Formula & Space group & System & Theory & Remark & Calculated largest energy gap near the Fermi level [eV] & Calculated energy separation between the highest filled and lowest empty states [eV] \\
\hline
WMoSeTe3 & P3m1 & neutral vacancy on the Te sublattice (site 1 of 3), simulation box of 24 atoms & HSE06@PBE & doubtful: the step to a band edge, which was taken from another method's bands, may not hold here & 0.636 & 0.636 \\